First-principles data

layer of SiO2 on top of Si3N4, Si dangling bond (backed by three N) (charge +1; 6.4 Å into the amorphous Si3N4 from the interface; nearest its centre are Si at 0.0 Å, N at 1.7 Å and N at 1.7 Å) in a stack / PBEsol on HSE06 geometries (remark: atoms' shifts narrowly missed their lab check; one small model of the interface) / defect-induced N 1s BE shift without final-state effects (mean of 2 atoms 3.4 Å from the defect center): 0.54 eV / initial-state contribution to the defect-induced N 1s binding-energy shift of an atom 3.5 Å from the defect's center: 0.50 eV